Calculated properties

- triclinic Li3NaO4Si (P1): r²SCAN theoretical smallest direct band-gap energy E_g,dir 4.28 eV
- AcRuGe (P4/nmm): r²SCAN mean atomic volume 24.0 Å3/atom
- hexagonal GdInPt2 (P63/mmc): r²SCAN formation energy from the elements -1.03 eV per atom
- GaIn3As3Sb at a strain of −2%: HSE with spin-orbit coupling, exact exchange interpolated by composition min(E_X, E_L) − E_Γ 0.493 eV